Task: estimate the r²SCAN+U result for SrNi(SeO₄)₂ (R3̄) (T/K = 300).
Answer: cubic anharmonicity of the forces at classical thermal amplitudes as a percentage of the harmonic term 15, percent 4-phonon contribution to τ⁻¹ of heat-carrying phonons 16 and Wigner coherence term as a percentage of total κL 21

Q: What does r²SCAN+U give for fergusonite CeNbO₄ (T/K = 300)?
A: The cubic anharmonicity of the forces at classical thermal amplitudes as a percentage of the harmonic term is 15, the percent 4-phonon contribution to τ⁻¹ of heat-carrying phonons is 15 and the Wigner coherence term as a percentage of total κL is 14.